First-principles data

cubic LuYCo$_{4}$ in F$\bar{4}$3m, uniaxially strained by +1% along [110] | PBE | mean density of states in a window of roughly ±0.2 eV centred on E$_{F}$: 1.108 states/eV per atom | near-E$_{F}$ spin polarization: -66.68 % | maximum local spin moment: 1.141 μ_B | total energy per atom referenced to zero strain: 0.401 meV atom⁻¹ | tension-positive uniaxial stress: 0.875 GPa
orthorhombic Sb$_{3}$InO$_{4}$Se$_{2}$ in Amm2, P = 16 GPa | PBEsol | mean density of states in a window of roughly ±0.2 eV centred on E$_{F}$: 0.069 states/eV per atom